First-principles data

Calculations on MoSi2 in P6_222, No. 180 (C40 phase, pure shear stress on the (11-21) plane in the [1-100] direction) with r2SCAN (remark: treated as a metal, though r2SCAN gives it a small gap) yield a strain normal to the shear plane at 1.4% shear strain of 0.0 %, a strain normal to the shear plane at 3.5% shear strain of 0.1 %, a strain normal to the shear plane at 7% shear strain of 0.5 %, a strain normal to the shear plane at 10.5% shear strain of 1.2 %, a strain normal to the shear plane at 14% shear strain of 2.1 % and a strain normal to the shear plane at 17.5% shear strain of 3.4 %.
With r2SCAN, we obtain for ZrN in Fm-3m, No. 225 (under (111)[-1-12] shear, all other stress components relaxed) a strain normal to the shear plane at 1.4% shear strain of 0.0 %, a strain normal to the shear plane at 3.5% shear strain of 0.1 %, a strain normal to the shear plane at 7% shear strain of 0.4 %, a strain normal to the shear plane at 10.5% shear strain of 1.1 %, a strain normal to the shear plane at 14% shear strain of 2.0 % and a strain normal to the shear plane at 17.5% shear strain of 3.1 %.